Computed values

| compound | space group | theory | resistivity times mean free path along worst axis [×10⁻¹⁶ Ω m²] |
|---|---|---|---|
| Hf2Pd9In | P4/mmm | r2SCAN | 39.4 |
| AlC3Ta4 MAX phase | - | r2SCAN | 21.8 |